We ran LAK on r2SCAN geometries on an In atom (bonded to 6 O; 3.56 Å from the defect) at an O vacancy (charge 0; the missing O was bonded to 2 In and 1 Ga; nearest metals In at 1.6 Å, Ga at 1.7 Å, In at 2.6 Å, In at 3.3 Å and In at 3.6 Å) in amorphous In-Ga-O with In:Ga = 2:1 (remark: such values missed their lab check, which had only other elements; a learned potential made the glass) and found that its ¹¹⁵In quadrupolar coupling constant C_Q is 53 MHz.

We ran r²SCAN on an In atom (bonded to 5 O; 3.74 Å from the defect) at an O vacancy (charge +2; the missing O was bonded to 2 In, 1 Ga and 1 Zn; nearest metals In at 2.3 Å, In at 2.6 Å, Zn at 2.7 Å, Ga at 2.7 Å and In at 3.4 Å) in amorphous In-Ga-Zn-O (In:Ga:Zn = 2:3:1) (remark: such values missed their lab check, which had only other elements; a learned potential made the glass) and found that its ¹¹⁵In quadrupolar coupling constant C_Q is 211 MHz and its η$_Q$ is 0.42.

We ran HSE06 on r2SCAN geometries on an In atom (bonded to 6 O; 3.69 Å from the defect) at interstitial H (charge -1; as H on metal; nearest metals In at 1.9 Å, In at 2.8 Å, In at 2.8 Å, In at 3.1 Å and In at 3.5 Å) in amorphous In2O3 (remark: such values missed their lab check, which had only other elements; a learned potential made the glass; usually not the lowest form at this charge; the sign means little, as η is near 1) and found that its ¹¹⁵In quadrupolar coupling constant C_Q is 77 MHz.

When an In atom (bonded to 6 O; 3.75 Å from the defect) at an O vacancy (charge +2; the missing O was bonded to 2 In and 1 Ga; nearest metals Ga at 2.0 Å, In at 2.2 Å, In at 2.5 Å, Ga at 3.3 Å and Zn at 3.6 Å) in amorphous In-Ga-Zn-O (In:Ga:Zn = 2:1:2) is calculated with LAK on r2SCAN geometries (remark: such values missed their lab check, which had only other elements; a learned potential made the glass; includes a lasting rearrangement of the glass), the ¹¹⁵In quadrupolar coupling constant C_Q is 90 MHz.

When an In atom (bonded to 5 O at 2.08 to 2.18 Å) in amorphous In-Zn-O with In:Zn = 2:1 (defect-free, quenched sample 6) is calculated with HSE06 on r2SCAN geometries (remark: such values missed their lab check, which had only other elements; a learned potential made the glass), the ¹¹⁵In quadrupolar coupling constant C_Q is -143 MHz.

When an In atom (bonded to 6 O; 3.39 Å from the defect) at interstitial H (charge -1; as H on metal; nearest metals In at 1.8 Å, In at 1.9 Å, In at 2.1 Å, Zn at 3.1 Å and In at 3.4 Å) in amorphous In-Zn-O with In:Zn = 5:1 is calculated with HSE06 on r2SCAN geometries (remark: such values missed their lab check, which had only other elements; a learned potential made the glass; the structure isn't a minimum in HSE06; usually not the lowest form at this charge), the ¹¹⁵In quadrupolar coupling constant C_Q is 185 MHz.

We ran LAK on r2SCAN geometries on an In atom (bonded to 6 O; to 5 O without the defect; 3.87 Å from the defect) at interstitial H (charge -1; as H on metal; nearest metals Ga at 1.8 Å, In at 1.9 Å, In at 3.0 Å, In at 3.6 Å and In at 3.7 Å) in amorphous In-Ga-O with In:Ga = 1:1 (remark: such values missed their lab check, which had only other elements; a learned potential made the glass; usually not the lowest form at this charge; includes a lasting rearrangement of the glass) and found that its ¹¹⁵In quadrupolar coupling constant C_Q is 155 MHz.

When an In atom (bonded to 6 O and 1 H; to 6 O without the defect; 2.19 Å from the defect) at interstitial H (charge -1; as H on metal; nearest metals Zn at 1.6 Å, In at 2.2 Å, Zn at 2.4 Å, In at 3.1 Å and Zn at 3.1 Å) in amorphous In-Zn-O with In:Zn = 1:2 is calculated with r²SCAN (remark: such values missed their lab check, which had only other elements; a learned potential made the glass; usually not the lowest form at this charge), the ¹¹⁵In quadrupolar coupling constant C_Q is -119 MHz and the η$_Q$ is 0.88.

When an In atom (bonded to 5 O; 3.35 Å from the defect) at interstitial H (charge +1; as a hydroxyl; nearest metals In at 2.5 Å, In at 2.7 Å, In at 2.9 Å, In at 3.2 Å and In at 3.3 Å) in amorphous In-Ga-O with In:Ga = 3:1 is calculated with LAK on r2SCAN geometries (remark: such values missed their lab check, which had only other elements; a learned potential made the glass), the ¹¹⁵In quadrupolar coupling constant C_Q is 210 MHz.

We ran r²SCAN on an In atom (bonded to 5 O and 1 H; to 6 O without the defect; 2.00 Å from the defect) at an O vacancy holding one H (charge +1; as H on metal; the missing O was bonded to 1 In and 3 Zn; nearest metals Zn at 2.0 Å, In at 2.2 Å, Zn at 2.3 Å, In at 3.0 Å and Zn at 3.1 Å) in amorphous In-Zn oxide (In:Zn = 1:1) (remark: such values missed their lab check, which had only other elements; a learned potential made the glass; includes a lasting rearrangement of the glass) and found that its ¹¹⁵In quadrupolar coupling constant C_Q is -132 MHz and its η$_Q$ is 0.61.

We ran r²SCAN on an In atom (bonded to 6 O at 2.09 to 2.34 Å) in amorphous In-Ga-Zn-O (In:Ga:Zn = 10:1:1) (defect-free, quenched sample 5) (remark: such values missed their lab check, which had only other elements; a learned potential made the glass) and found that its ¹¹⁵In quadrupolar coupling constant C_Q is -159 MHz and its η$_Q$ is 0.32.

We ran HSE06 on r2SCAN geometries on an In atom (bonded to 5 O; 2.96 Å from the defect) at an O vacancy holding one H (charge +1; as H on metal; the missing O was bonded to 1 In, 1 Ga and 1 Zn; nearest metals Zn at 1.9 Å, In at 2.2 Å, In at 3.0 Å, Zn at 3.1 Å and Zn at 3.1 Å) in amorphous In-Ga-Zn-O (In:Ga:Zn = 2:1:3) (remark: such values missed their lab check, which had only other elements; a learned potential made the glass; includes a lasting rearrangement of the glass) and found that its ¹¹⁵In quadrupolar coupling constant C_Q is 256 MHz.

We ran LAK on r2SCAN geometries on an In atom (bonded to 6 O; 3.46 Å from the defect) at an O vacancy with one H 4.0 Å away (charge -1; as H on metal; the missing O was bonded to 2 In and 2 Zn; the metals nearest to the vacant site are Ga at 1.6 Å, In at 1.6 Å, Zn at 2.1 Å, Ga at 3.2 Å and Zn at 3.4 Å) in amorphous In-Ga-Zn oxide (In:Ga:Zn = 3:1:1) (remark: such values missed their lab check, which had only other elements; a learned potential made the glass; it may ionize in a larger cell; metals trap two of the electrons, and in HSE06 such forms are almost never as stable as charge +1) and found that its ¹¹⁵In quadrupolar coupling constant C_Q is -237 MHz.

When an In atom (with a share of the trapped electrons; neighbours O at 2.09, 2.15, 2.16 and 2.45 Å; nearest metal Ga at 2.54 Å; 2.69 Å from the defect) at an O vacancy holding one H (charge -1; as H on metal; the missing O was bonded to 3 In and 1 Ga; nearest metals Ga at 1.8 Å, In at 2.2 Å, In at 2.4 Å, In at 2.7 Å and Ga at 2.8 Å) in amorphous In-Ga-O with In:Ga = 1:2 is calculated with LAK on r2SCAN geometries (remark: such values missed their lab check, which had only other elements; a learned potential made the glass; metals trap two of the electrons, and in HSE06 such forms are almost never as stable as charge +1; includes a lasting rearrangement of the glass), the ¹¹⁵In quadrupolar coupling constant C_Q is -496 MHz and the η$_Q$ is 0.23.

We ran LAK on r2SCAN geometries on an In atom (neighbours O at 2.14, 2.14, 2.15, 2.40 and 2.49 Å; H at 1.80 Å; nearest metal In at 3.16 Å; 1.8 Å from the defect) at an O vacancy holding one H (charge +1; as H on metal; the missing O was bonded to 3 In; nearest metals In at 2.0 Å, In at 2.5 Å, In at 3.2 Å, In at 3.3 Å and Ga at 3.5 Å) in amorphous In-Ga-Zn-O (In:Ga:Zn = 3:2:1) (remark: such values missed their lab check, which had only other elements; a learned potential made the glass) and found that its ¹¹⁵In quadrupolar coupling constant C_Q is -320 MHz and its η$_Q$ is 0.28.